Computed values

HSE06 gives a V_Zr^0 center (6-fold site) in monoclinic Zr2N2O (space group C2/m, no. 12) (supercell of 30 atoms) a computed widest band gap in the vicinity of the Fermi level of 0.921 eV, a computed E_gap (HOMO-LUMO) of 0.368 eV, a cell spin magnetic moment of 4 μ_B and a highest spin moment of any atom of 0.758 μ_B.
HSE06 predicts that Cu substituting for Ge in GeS2 (space group I-42d) (1 in 10) has a computed widest band gap in the vicinity of the Fermi level of 2.477 eV, a computed E_gap (HOMO-LUMO) of 0.210 eV, a cell spin magnetic moment of 1 μ_B and a highest spin moment of any atom of 0.121 μ_B. When undoped GeS2 (phase not stated) is measured, the band gap is 3.4 eV.